Computed values

Rb2TiO3 (space group Cmce) / r2SCAN / theoretical density 3.71 g/cm^3 / E_compound − E_competing phases 6 meV per atom / atomisation energy per atom 5.07 eV atom⁻¹
UNi2Si3 (space group #139) / r2SCAN / maximum magnetic moment on an individual atom 1.98 Bohr magnetons / volume magnetization μ_0M 0.00 T / magnitude of the spin polarisation of the Fermi-level density of states 0.0 % / energy gain of the FM state over the most stable alternative spin configuration -38 meV per magnetic atom
Y5CdAs4 (space group #87) / r2SCAN / bulk elastic modulus 73 GPa
Lu3AlO6 (space group #36) / r2SCAN / net spin moment 0.00 Bohr magnetons per atom